Measurements on HgS (trigonal) find a band gap of 2.0 eV (approximate value).
Q: What does HSE give for mercuric sulfide (P4<sub>2</sub>/mnm)?
A: The calculated widest gap near the Fermi level is 0.496 eV and the calculated gap between filled and empty levels is 0.496 eV.